DFT results

formula, system, theory, remark, "core-level Ru 3d5/2 binding energy (from the Fermi level, calibrated to one measured line) [eV]", core-level Ru 3d5/2 binding-energy shift (relative to the substrate's own line) [eV]
(2×2)-O_hcp/Ru(0001) at θ_O = 0.25, "surface Ru atom (bonded to 9 Ru, and to Cl of the adsorbate; 1.2 Å below the adsorbate-free surface's top heavy atom; one of 3 alike) beside reacted MoOCl4 (split into Cl3MoO (on O and Ru) and Cl (on Ru)), at a coverage of 0.99/nm²", PBEsol ΔSCF on r2SCAN+rVV10 geometries, "its lab check passed, but had no case like this; other products may be lower", 279.73, -0.26